First-principles data

Formula  Space group  System  Method  Remark  Defect formation energy [eV]
ordered Cd₀.₅Hg₀.₅Se  I-42d, No. 122  neutral mercury vacancy (V_Hg), 32-site supercell, all Δμ = 0 relative to the elemental phases  DFT (PBEsol)  -  2.29
Ga₃Al₂PAs₄  P1, No. 1  neutral aluminum vacancy (V_Al) (next to 4 As), 30-site supercell, all Δμ = 0 relative to the elemental phases  PET-OMat-S+D3(BJ) (machine-learned potential)  -  3.57
CoCuAl  P21/m  neutral Co vacancy, 24-atom cell, from the pure elements  AM05  doubtful: it includes the strain energy of another functional's geometry  1.23
Ga₆AlAs₄Sb₃  Cm, No. 8  neutral gallium-on-arsenic antisite (Ga_As) (site 1 of 4), 42-site supercell, all Δμ = 0 relative to the elemental phases  DFT (PBEsol)  -  1.62
Zn3Se2Te  C222  neutral Se vacancy (site 1 of 3), 24-atom cell, from the pure elements  hybrid DFT (HSE06)  doubtful: it includes the strain energy of another functional's geometry  3.69
Pb4Cd2SnTe7  Cm  neutral Te vacancy (site 7 of 7), 42-atom cell, from the pure elements  PET-MAD-S 1.6 (machine-learned potential)  -  1.75
Fe2Co2PtNi  P3m1  neutral Ni-on-Co antisite (11-fold site), 36-atom cell, from the pure elements  DFT (PBEsol)  -  -0.19
TaMo₇N₈  Cm, No. 8  neutral molybdenum vacancy (V_Mo) (site 3 of 5), 32-site supercell, all Δμ = 0 relative to the elemental phases  MACE-MPA-0 (machine-learned potential)  doubtful  0.94